Calculated properties

crystal, system, method, remark, result
an O vacancy in amorphous In-Ga-Sn oxide (In:Ga:Sn = 4:1:1), mean over sites, HISS, "a learned potential made the glass; leaves out levels buried in the valence band, so may be too shallow; some of its traps are shallow in r2SCAN, and may ionise in a larger cell", filled Kohn-Sham defect level relative to the conduction band minimum (charge 0) -1.39 eV
missing oxygen atom in amorphous In-W oxide with an In-to-W atomic ratio of 5:1, "mean for 3 oxygen sites, each surrounded by 2 In", HSE, a learned potential made the glass; probably too shallow; leaves out levels buried in the valence band, filled Kohn-Sham defect level relative to the conduction band minimum (charge 0) -1.29 eV
an O vacancy in amorphous In-Ga-Sn oxide (In:Ga:Sn = 1:1:1), mean over sites, r²SCAN, "a learned potential made the glass; probably too shallow; leaves out levels buried in the valence band, so may be too shallow; some of its traps are shallow in r2SCAN, and may ionise in a larger cell", filled Kohn-Sham defect level relative to the conduction band minimum (charge 0) -0.71 eV
missing oxygen atom in amorphous Sn-Zn oxide with an Sn-to-Zn atomic ratio of 1:2, "O coordination 1 Sn + 3 Zn, mean of 6 sites", HSE, "a learned potential made the glass; probably too shallow; leaves out levels buried in the valence band; some of its traps are shallow in r2SCAN, and may ionise in a larger cell", filled Kohn-Sham defect level relative to the conduction band minimum (charge 0) -1.26 eV
an O vacancy in amorphous In-Si oxide (In:Si = 14:1), mean over 5 sites with 3 In around the O site, HSE, "a learned potential made the glass; probably too shallow; leaves out levels buried in the valence band; some of its traps are shallow in r2SCAN, and may ionise in a larger cell", filled Kohn-Sham defect level relative to the conduction band minimum (charge 0) -1.06 eV
H-occupied O vacancy in amorphous In-Sb oxide with In:Sb = 5:1, mean value over the sites, DD-PBE0, "a learned potential made the glass; not checked against measurements; leaves out levels buried in the valence band, so may be too shallow; some of its traps are shallow in r2SCAN, and may ionise in a larger cell", filled Kohn-Sham defect level relative to the conduction band minimum (charge -1) -1.52 eV